Simulation summary

| crystal | space group | case | method | remark | result |
|---|---|---|---|---|---|
| Si4TaTi2Zr | Pmmm, orthorhombic | - | DFT-PBE | - | density of states within about 0.2 eV of the Fermi energy 0.533 states/eV per atom |
| AlGaTi2 | Cmmm, orthorhombic | - | DFT-r2SCAN | - | density of states within about 0.2 eV of the Fermi energy 0.737 states/eV per atom; mean Fermi speed 3.668 10⁵ m/s |
| AlBiO6Sr2 | P4/mmm, tetragonal | on the lattice of Sr2ScBiO6 | vdW-DF2 | doubtful | density of states within about 0.2 eV of the Fermi energy 0.529 states/eV per atom |
| Mo2NbW | Imm2, orthorhombic | - | rev-vdW-DF2 | - | density of states within about 0.2 eV of the Fermi energy 0.476 states/eV per atom; mean Fermi speed 7.596 10⁵ m/s |
| HfSn2 | P6_222, hexagonal | - | DFT-r2SCAN | - | density of states within about 0.2 eV of the Fermi energy 0.382 states/eV per atom |
| AuCuSn8 | C222 | - | DFT-PBEsol | doubtful | density of states within about 0.2 eV of the Fermi energy 0.455 states/eV per atom |
| HfN2V | P4/mmm, tetragonal | - | DFT-PBEsol | - | density of states within about 0.2 eV of the Fermi energy 0.722 states/eV per atom; mean Fermi speed 4.298 10⁵ m/s |
| N5NbTi4 | C2/m, monoclinic | -1% biaxial strain in the (010) plane | DFT-PBEsol | - | density of states within about 0.2 eV of the Fermi energy 0.404 states/eV per atom; elastic strain energy 3.625 meV atom⁻¹; mean biaxial stress (tension positive) -6.024 GPa |